Calculated properties

Task: estimate the HSE06 + SOC result for the antimony interstitial at site 1 (4 Ti and 5 Si neighbours) in an amorphous Ti0.50Si0.50 contact layer on silicon (sample 23).
Answer: segregation energy E_seg from the bulk -1.01 eV and electron barrier height shift -0.077 eV